First-principles data

Compound  Space group  Case  Theory  Remark  Result
(10-10) In₂La₃Mg₃Pd surface  No. 189  slab thickness = 19.8 Å  HSE06  -  computed energy gap 0.00 eV
(110) AgPtY₂ surface  No. 123  slab thickness = 7.4 Å  HSEsol  doubtful: it includes the strain energy of another functional's geometry  surface energy 1.13 J m-2
(11-20) CaClNSr surface  No. 160  slab thickness = 3.7 Å  HISS  -  E_vac − E_VBM 3.25 eV
Al7As6Sb  R3m  -  HSE06  -  computed largest spacing between adjacent energy levels near the Fermi level 1.104 eV; computed gap between the highest occupied and lowest unoccupied levels 1.104 eV
(100) Br₅Fr₄Rb surface  No. 71  slab thickness = 10.2 Å  HISS  -  computed energy gap 5.04 eV
Se₅SnTe₅Zr₄  No. 156  neutral vacant Se site (VSe) (site 2 of 5), 45-atom host supercell  rVV10  -  DOS near E_F (about ±0.4 eV) 0.424 states/eV per atom
Co₃RhSb₁₂  No. 148  Pb atom occupying a Sb lattice site (PbSb) (next to 1 Co, 1 Rh and 2 Sb), on 1 of 24 sublattice sites  GAM  doubtful  substitution energy 0.91 eV
MgPdRhSc  -  (110)-cut slab, thickness ≈ 11 Å  LDA  -  DOS near E_F (about ±0.2 eV) 0.514 states/eV per atom